{"compound": "Si5C3", "space_group": "R3m", "system": "under uniaxial strain of -1% in the [0001] direction", "method": "MACE-MPA-0 (machine-learned potential)", "energy relative to the unstrained cell [meV/atom]": 0.818, "uniaxial stress, positive in tension [GPa]": -2.223}